According to PBE, diindium pentatelluride (In2Te5) (I4/m, No. 87) (remark: doubtful: it includes the strain energy of another functional's geometry) has a formation enthalpy of -0.21 eV atom⁻¹. Experimentally, In2Te5 (phase not stated) has a formation enthalpy of -175.3 kJ/mol (298.15 K). At the SevenNet-0 (machine-learned potential) level, β-Sn-type indium antimonide shows a formation enthalpy of 0.01 eV atom⁻¹. In experiments on InSb (F-43m), the formation enthalpy is -30.5 kJ/mol (298.15 K). According to optB88-vdW, NaSi2N3 (Cmc21, No. 36) has a formation enthalpy of -1.31 eV atom⁻¹. At the LAK level, Ti2TaPd3SiGe2 (Pm, No. 6) (remark: doubtful: it includes the strain energy of another functional's geometry) shows a formation enthalpy of -0.52 eV atom⁻¹. At the revPBE+D3(BJ) level, Cu2GaAlO4 (P-3m1, No. 164) (remark: doubtful: it includes the strain energy of another functional's geometry) shows a formation enthalpy of -1.60 eV atom⁻¹. According to PBEsol, Co3NiPd4 (R-3m, No. 166) has a formation enthalpy of 0.10 eV atom⁻¹. At the LDA level, InGaAlAs3 (Imm2) (remark: doubtful: it includes the strain energy of another functional's geometry) shows a formation enthalpy of -0.34 eV atom⁻¹. At the PET-OMAD-S+D3(BJ) (machine-learned potential) level, a free-standing 2D crystal of MoSeTe (Cm, No. 8) (number of layers: 1) shows a formation enthalpy of -0.28 eV atom⁻¹.